Simulation summary

Crystal & Symmetry & Functional & High-frequency dielectric constant ε$_∞$ & Refractive index n & Birefringence Δn & Reflectivity below the band gap & Electronic polarizability [Å³ per formula unit] \\
\hline
MnGe2F6 & P21/c & HSE06 & 2.46 & 1.57 & 0.104 & 0.049 & 11.6 \\